Calculated properties

We ran binary-encounter-Bethe (BEB) theory on G0W0 levels//ωB97X-D3(BJ) on gaseous WHCl3 (name: trichlorohydridotungsten) (remark: not checked against measurements) and found that its ionization rate constant K$_{iz}$ for Maxwellian electrons at T$_{e}$ = 2 eV is 4.4e-16 m³/s, its ionization rate constant K$_{iz}$ for Maxwellian electrons at T$_{e}$ = 3 eV is 3.5e-15 m³/s, its ionization rate constant K$_{iz}$ for Maxwellian electrons at T$_{e}$ = 5 eV is 2.3e-14 m³/s and its ionization rate constant K$_{iz}$ for Maxwellian electrons at T$_{e}$ = 10 eV is 1.2e-13 m³/s. We ran DFT-HSE06 on Nb on Al's site in AlSb (F-43m) (remark: a further charge may be stable; a charge may not be stable) and found that its most positive stable charge is 1 e.